| formula | space group | case | functional | substitution energy E$_{sub}$ [eV] |
|---|---|---|---|---|
| Mg$_{6}$Pd$_{2}$Cu | P$\bar{3}$m1 | Au$_{Cu}$, 1 of 4 replaced | r2SCAN+rVV10 | -1.14 |
| Sn$_{3}$PO$_{4}$F$_{3}$ | P1 | N$_{O}$ (1-fold site), 1 of 12 replaced | DFT (PBEsol) | 4.24 |